First-principles data

H-terminated Si(100)-(2×1), one H per dimer atom, etch step (*O)2(*SiH)SiH + HCl(g) → (*O)2SiHCl + *SiH2 (HCl breaking the Si-Si dimer bond; O inserted in two of its back bonds), 1.18 nm² supercell
functional: transition-state theory on r2SCAN+rVV10
remark: this method missed its lab check on barriers
common logarithm of the reaction frequency per free site in s⁻¹ at 25 °C, gas supplied at 1 Torr: -14.3
common logarithm of the reaction frequency per free site in s⁻¹ at 250 °C, gas supplied at 1 Torr: -6.8
common logarithm of the reaction frequency per free site in s⁻¹ at 600 °C, gas supplied at 1 Torr: -2.7
log10 of the unimolecular rate constant in s⁻¹ at 25 °C, adsorbed state to transition state: -7.1